{"formula": "C2Ga2Ta2Zr", "sg": "P63/mmc, No. 194", "xc": "r²SCAN", "formation energy per atom [eV atom⁻¹]": -0.62}
{"formula": "Ba3O6Ti", "sg": "I4/mcm, No. 140", "xc": "r²SCAN", "atomic volume [Å^3/atom]": 16.8}